First-principles data

Within HSEsol, C4H10Br2CuN10 in P-1, triclinic (at 8 GPa) is found to have a reciprocal of the direction-averaged inverse hole effective mass of 1.981 m₀ and a largest single-site spin moment (m_max) of 0.657 μ_B.
fcc Ar was studied in rVV10 (remark: doubtful), where its reciprocal of the direction-averaged inverse hole effective mass equals 2.315 m₀.
Within rev-vdW-DF2, CF5NS2 in P-1, triclinic (remark: doubtful) is found to have a reciprocal of the direction-averaged inverse hole effective mass of 5.989 m₀.
Within HSE06 hybrid DFT, Ba3ZnO4 in Amm2, orthorhombic (remark: doubtful: two programs disagree under PBEsol) is found to have a reciprocal of the direction-averaged inverse hole effective mass of 2.072 m₀.
Within rev-vdW-DF2, SnO in Pmn21 (-1.5% biaxial strain in the (100) plane) is found to have a reciprocal of the direction-averaged inverse hole effective mass of 0.914 m₀, a strain energy of 1.416 meV/atom and a mean in-plane stress σ∥ (positive = tensile) of -0.571 GPa.
Within DFT (PBEsol), KNaSr2Cl6 in R3 (remark: doubtful) is found to have a reciprocal of the direction-averaged inverse hole effective mass of 1.576 m₀.
Within SOGGA11, CH3Cl in P21/c (remark: doubtful) is found to have a reciprocal of the direction-averaged inverse hole effective mass of 4.349 m₀.
Within r2SCAN meta-GGA, GeO2 in C2/m, monoclinic (remark: doubtful) is found to have a reciprocal of the direction-averaged inverse hole effective mass of 3.625 m₀.
C10HgMn2O10 in P-1, triclinic (at 3 GPa) was studied in rev-vdW-DF2, where its reciprocal of the direction-averaged inverse hole effective mass equals 2.936 m₀.
Within rVV10, C4S6 in P21/c, monoclinic (-2% biaxial strain in the (010) plane) is found to have a reciprocal of the direction-averaged inverse hole effective mass of 1.748 m₀, a strain energy of 0.623 meV/atom and a mean in-plane stress σ∥ (positive = tensile) of -0.271 GPa.
Within TM, CS14 in R-3m, rhombohedral is found to have a reciprocal of the direction-averaged inverse hole effective mass of 3.304 m₀.
PbZn7O8 in P3m1, trigonal (+3% biaxial strain in the (0001) plane) was studied in r2SCAN meta-GGA, where its reciprocal of the direction-averaged inverse hole effective mass equals 1.747 m₀, its strain energy equals 13.59 meV/atom and its mean in-plane stress σ∥ (positive = tensile) equals 5.571 GPa.
Within DFT (PBEsol), ordered BeHg0.5Zn0.5Te0.5Se1.5 in Cm, monoclinic (+1.6% biaxial strain in the (001) plane, other dimensions held) is found to have a reciprocal of the direction-averaged inverse hole effective mass of 0.228 m₀, a strain energy of 4.964 meV/atom and a mean in-plane stress σ∥ (positive = tensile) of 2.205 GPa.
Within GLLB-SC, Al5GaP5As in Pmm2 (+4.5% shear strain between [001] and [010]) is found to have a reciprocal of the direction-averaged inverse hole effective mass of 0.370 m₀.
SrHOBr in P63mc, hexagonal was studied in DFT (PBEsol), where its reciprocal of the direction-averaged inverse hole effective mass equals 1.238 m₀, its Voigt–Reuss–Hill shear modulus equals 14.64 GPa, its polycrystalline Young's modulus (Hill) equals 38.81 GPa, its elastic tensor component C11 equals 64.83 GPa and its elastic tensor component C12 equals 30.52 GPa.
Within r2SCAN meta-GGA, a 2D sheet of HfSn2S6 (+4.8% biaxial strain in its plane) (remark: doubtful) is found to have a reciprocal of the direction-averaged inverse hole effective mass of 1.505 m₀.
ordered PbSn0.5Si0.5P2 in I-4, tetragonal was studied in DFT (PBEsol) (remark: doubtful: the gap is so narrow that the bands may be inverted), where its reciprocal of the direction-averaged inverse hole effective mass equals 0.527 m₀.
baddeleyite TiO2 was studied in mBEEF, where its reciprocal of the direction-averaged inverse hole effective mass equals 1.077 m₀. As measured, TiO2 (anatase, I41/amd) has a hole mass of 0.8 m_e (298 K).
Within DFT-LDA, Ag2ZnSiSSe3 in Cm (remark: doubtful) is found to have a reciprocal of the direction-averaged inverse hole effective mass of 0.701 m₀.
LiAsO2 in P21/m was studied in r²SCAN+D3(BJ) (remark: doubtful), where its reciprocal of the direction-averaged inverse hole effective mass equals 1.769 m₀.
Kr in P63/mmc (-1% uniaxial strain along [1-100]) was studied in HSE06+D3 (remark: doubtful: two programs disagree under rVV10), where its reciprocal of the direction-averaged inverse hole effective mass equals 3.068 m₀.
FrRbMnF5 in Pmmm, orthorhombic was studied in r2SCAN meta-GGA (remark: doubtful), where its reciprocal of the direction-averaged inverse hole effective mass equals 2.651 m₀.
Within N12, Sr2CaB2Se6 in C2/m, monoclinic (on the lattice of Ba2CaB2Se6) is found to have a reciprocal of the direction-averaged inverse hole effective mass of 0.625 m₀.
Within DFT-LDA, LiScPb2O6 in R3 (remark: doubtful) is found to have a reciprocal of the direction-averaged inverse hole effective mass of 2.423 m₀.
Within HSE06 hybrid DFT, Rb3KIn4As4H4 in R3m (remark: doubtful) is found to have a reciprocal of the direction-averaged inverse hole effective mass of 0.204 m₀.
C16Cl8N2 in P-1, triclinic was studied in r²SCAN+D3(BJ) (remark: doubtful), where its reciprocal of the direction-averaged inverse hole effective mass equals 5.516 m₀.
SrMgBi4O8 in Cm, monoclinic was studied in DFT-LDA (remark: doubtful), where its reciprocal of the direction-averaged inverse hole effective mass equals 1.629 m₀.
YGaCO in R-3m, rhombohedral was studied in r2SCAN meta-GGA, where its reciprocal of the direction-averaged inverse hole effective mass equals 0.292 m₀, its Voigt–Reuss–Hill shear modulus equals 101.3 GPa, its polycrystalline Young's modulus (Hill) equals 250.2 GPa, its elastic tensor component C11 equals 312.1 GPa and its elastic tensor component C12 equals 75.75 GPa.
Within DFT (PBEsol), CaBi2TiO6 in R3, rhombohedral (at 16 GPa) is found to have a reciprocal of the direction-averaged inverse hole effective mass of 0.895 m₀.
Mg2CdGeO4 in Cm, monoclinic was studied in DFT (PBEsol) (remark: doubtful: the gap is so narrow that the bands may be inverted), where its reciprocal of the direction-averaged inverse hole effective mass equals 1.721 m₀.
Within GAM, PbSb2S4 in R-3m, rhombohedral is found to have a reciprocal of the direction-averaged inverse hole effective mass of 0.901 m₀.
GeSe2 in I-42d, tetragonal was studied in r2SCAN meta-GGA, where its reciprocal of the direction-averaged inverse hole effective mass equals 0.504 m₀.